1. amorphous InGaZnO4 with 6.9 OH per nm², band of the antisymmetric C-H stretch of CH3 bonded to N (the higher in wavenumber of 2 such; 2 modes per cell) at the reacting site before the step O-H* + O-SiMe2(NMe2)* → (O)2SiMe2* + HNMe2 (earlier: SiMe2(NMe2)2 binds at O-H and loses NMe2 as HNMe2), 1.2 nm² cell: r2SCAN+rVV10 (remark: one small patch, and a learned potential made the glass) ⟨d⟩ of the stretching bonds 1.093 Å, k_∥ (Cartesian, interatomic, along the bond) 29.9 eV/Å²
2. (101) surface of α-cristobalite SiO2 with 4.9 Q³ silanols/nm², band of the Si-O stretch of OH bonded to Si (mixed with the motion of the slab's own bonds; one mode per cell) at the reacting site before the step O-MoCl4* + H2S → O-MoCl3(SH)* + HCl (earlier: MoCl5 binds at O-H and loses Cl as HCl), 1.6 nm² cell: rev-vdW-DF2 ⟨d⟩ of the stretching bonds 1.642 Å
3. amorphous Si3N4 with 4.3 NH2 and 4.3 NH per nm², band of the antisymmetric Si-N stretch of N bonded to Hf and three Si (the lower in wavenumber of 2 such; one mode per cell) at the reacting site after the step N-H* + HfCl4 → N-HfCl3* + HCl, 1.2 nm² cell: rev-vdW-DF2 (remark: one small patch, and a learned potential made the glass; the product may have lower forms) ⟨d⟩ of the stretching bonds 1.796 Å
4. Ge(100)-(2×1) surface made up of H–Ge–Ge–SH dimers with all SH groups on one side of the row, band of the S-H stretch of SH bonded to Ge (one mode per cell) at the reacting site before the step S-H* + SiMe3(NMe2) → S-SiMe3* + HNMe2, 1.3 nm² cell: r2SCAN+rVV10 ⟨d⟩ of the stretching bonds 1.344 Å, k_∥ (Cartesian, interatomic, along the bond) 25.1 eV/Å²
5. hydroxylated monoclinic HfO2(-111), with 2.3 terminal OH and 2.3 bridging OH per nm², band of the O-H stretch of OH bonded to Hf (one mode per cell) at the reacting site before the step O-H* + RuCp2 → O-Ru(C5H5)* + CpH, 1.3 nm² cell: r2SCAN+rVV10 ⟨d⟩ of the stretching bonds 0.961 Å, k_∥ (Cartesian, interatomic, along the bond) 49.8 eV/Å²
6. H-terminated Si(100)-(2×1) (one H per dimer atom), band of the C-C stretch of CH3 bonded to C (mixed with the rock of CH3 bonded to C; the higher in wavenumber of 2 such; one mode per cell) at the reacting site after the step Si-H* + Hf(NEtMe)4 → Si-NEtMe* + HfH(NEtMe)3, 1.2 nm² cell: rev-vdW-DF2 (remark: the product may have lower forms) ⟨d⟩ of the stretching bonds 1.526 Å
7. hydroxyl-terminated α-Al2O3(0001) (15.3 μ-OH/nm²), band of the O-H stretch of OH bonded to two Al (the lower in wavenumber of 2 such; one mode per cell) at the reacting site before the step O-H* + SiPh(OMe)3 → O-SiPh(OMe)2* + MeOH, 1.4 nm² cell: r2SCAN+rVV10 ⟨d⟩ of the stretching bonds 0.961 Å, k_∥ (Cartesian, interatomic, along the bond) 49.2 eV/Å²
8. pristine GaN(10-10), band of the antisymmetric Ga-N stretch of N bonded to three Ga and Hf (mixed with the symmetric Hf-N stretch of N bonded to three Ga and Hf; the highest in wavenumber of 3 such; one mode per cell) at the reacting site after the step Hf(NMe2)4 → Hf(NMe2)3* + NMe2*, 1.0 nm² cell: GGA-PBEsol (remark: the product may have lower forms) ⟨d⟩ of the stretching bonds 1.939 Å